We ran SevenNet-0 (machine-learned potential) on tetragonal Pb5GaMg4 (space group No. 123) and found that its bulk modulus K is 39 GPa.
We ran PET-OMat-S (machine-learned potential) on MnFe7 (space group Im-3m) and found that its bulk modulus K is 142 GPa.
When PdTe (space group Fm-3m) is calculated with DFT (PBEsol), the bulk modulus K is 114 GPa.
When tetragonal silver gallium diselenide (space group No. 84) (in the AgAlSe2 lattice) is calculated with hybrid DFT (HSE06), the bulk modulus K is 7 GPa. In experiments on unstrained AgGaSe2 (chalcopyrite, I-42d), the bulk modulus is 65 GPa.
When Rh2CoAl4 (space group P4/mmm) is calculated with hybrid DFT (HSE06), the bulk modulus K is 172 GPa.
We ran r²SCAN+rVV10 on monoclinic PtSnS4 (space group No. 12) (in the SnPtSe4 lattice) and found that its bulk modulus K is 19 GPa.
We ran DFT (PBEsol) on orthorhombic AuPtMo (space group No. 65) and found that its bulk modulus K is 241 GPa.
We ran MACE-MPA-0 (machine-learned potential) on tetragonal Nb2NiLaO7I (space group No. 123) and found that its bulk modulus K is 140 GPa.
When rhombohedral Al3Ra2BaSi3H3 (space group No. 146) is calculated with DFT (PBEsol), the bulk modulus K is 52 GPa.
When trigonal Al2ScInN4 (space group No. 156) is calculated with DFT (PBEsol), the bulk modulus K is 165 GPa.
When hexagonal Al3Pd2Y (space group No. 191) is calculated with DFT (PBEsol), the bulk modulus K is 124 GPa.
When V2WRe2 (space group R-3m) is calculated with PET-OMat-S (machine-learned potential), the bulk modulus K is 277 GPa.
When Hf2MnAu9 (space group P4/mmm) is calculated with PET-OMat-S (machine-learned potential), the bulk modulus K is 130 GPa.
When monoclinic LuK3H2F4 (space group No. 12) is calculated with DFT (PBEsol), the bulk modulus K is 26 GPa.
We ran DFT (PBEsol) on Ta5WNb6 (space group Immm) and found that its bulk modulus K is 203 GPa.
We ran DFT (PBEsol) on MnPd5Si (space group P4/mmm) and found that its bulk modulus K is 182 GPa.